Calculated properties

Mn on the Al site at the Σ3 (112)[1-10] symmetric tilt GB in L1_2 Al3Sc, number of solute atoms per unit GB area = 0.61 nm⁻²; PBEsol + Landauer transport (remark: the same calculation in r2SCAN missed its lab check on pure metals' clean boundaries; what a magnetic solute adds depends strongly on the functional; may not be converged); specific resistance of one spin channel alone (spin up) 3.69 fΩ m²; specific resistance of one spin channel alone (spin down) 3.56 fΩ m²